First-principles data

compound  space group  system  functional  remark  result
VInO4  Pbcn  -  DFT-r2SCAN  -  net magnetic moment 0.00 μB/atom
Ru3PaB(111)  Pm-3m  -  DFT-r2SCAN  -  surface energy 2.55 J/m2
NiMn2TeO6  R3  -  r²SCAN+U  -  calculated band gap 1.70 eV
Cu3Co9O16  Cm  -  r²SCAN+U  -  calculated least direct gap 1.18 eV
YRhGaSb3  P3m1  -  r²SCAN+rVV10  -  volume 24.4 Å³/atom
AlAu6Si  C2/c  -  DFT-r2SCAN  -  density 14.15 g/cm³; energy above competing phases 36 meV/atom; cohesive energy 3.70 eV/atom; states at Fermi level 0.27 per eV per atom
Ga2Sc3  I4/mmm  -  DFT-r2SCAN  -  shear modulus 39 GPa; Young's modulus 100 GPa
BeBrCl  Cmc21  -  rev-vdW-DF2  -  calculated least direct gap 5.59 eV
Zn4SnO5  Pbca  -  r²SCAN+rVV10  -  density 5.74 g/cm³; energy above competing phases 16 meV/atom; cohesive energy 4.05 eV/atom
Co3TcTh2  C2/m  compare: mixture  DFT (LDA)  -  volume in LDA 15.68 Å³ per atom; formation energy in LDA -0.185 eV per atom; largest moment on an atom in LDA 0.18 μB
perovskite GaYO3  Pnma  no spin  DFT-r2SCAN  -  formation energy -3.00 eV/atom
TaMg3O5  P3  -  DFT-r2SCAN  -  formation energy -2.93 eV/atom
YThCrCoSi4  Pmmn  -  DFT-r2SCAN  -  net magnetic moment 0.00 μB/atom
BiY2Se(10-11)  P63/mmc  -  DFT-r2SCAN  -  surface energy 0.80 J/m2
GaIn3Fe2CoO10  R3m  -  r²SCAN+U  -  largest atomic moment 3.83 μB; magnetisation 0.00 T; lead of parallel spins over the best other order -138 meV per magnetic atom
ZnHg2O3  P21  -  r²SCAN+rVV10  -  volume 16.1 Å³/atom
Cu2Lu2O7  Fd-3m  -  r²SCAN+U  -  largest atomic moment 0.63 μB; magnetisation 0.20 T; size of the spin polarisation at Fermi level 97 %; lead of parallel spins over the best other order 8 meV per magnetic atom
SrCoO2  Pmn21  -  DFT-r2SCAN  -  volume 14.0 Å³/atom
Cu2GeSb2S6  P-42m  -  optB86b-vdW  -  density 4.06 g/cm³; energy above competing phases 102 meV/atom
ZrMn2Be3  P6/mmm  -  DFT-r2SCAN  -  calculated band gap 0.00 eV
RhLi2O3  C2/m  -  DFT-r2SCAN  -  formation energy -1.59 eV/atom
VScCoS4  P3  -  r²SCAN+rVV10  -  volume 19.0 Å³/atom
AlMn3LaN4  P2/m  -  DFT-r2SCAN  -  density 5.93 g/cm³; energy above competing phases 42 meV/atom; cohesive energy 5.03 eV/atom; states at Fermi level 0.15 per eV per atom
SrCu2PdO4  Ama2  -  r²SCAN+U  -  net magnetic moment 0.00 μB/atom
HfSc7O4N4  P4/mmm  -  DFT-r2SCAN  -  density 5.70 g/cm³; energy above competing phases 72 meV/atom; cohesive energy 6.75 eV/atom; states at Fermi level 0.27 per eV per atom
Fe3VScLu(11-20)  R3m  -  DFT-r2SCAN  -  work function 3.92 eV
WInO  P-3  -  r²SCAN+rVV10  -  formation energy -1.01 eV/atom
Bi5Ni2ScY2  P21/m  -  r²SCAN+rVV10  -  net magnetic moment 0.00 μB/atom
Cu3PSe4  Pmn21  (100) surface  DFT-r2SCAN  may be polar  surface energy 0.32 J/m2
Zn4Pd3Co  I4/mmm  -  DFT-r2SCAN  -  density 9.75 g/cm³; cohesive energy 3.26 eV/atom; states at Fermi level 0.33 per eV per atom
MnRe3W10Ti2  R-3m  -  DFT-r2SCAN  -  formation energy -0.09 eV/atom
Sr2MgAlN3  P21  -  DFT-r2SCAN  -  volume 14.9 Å³/atom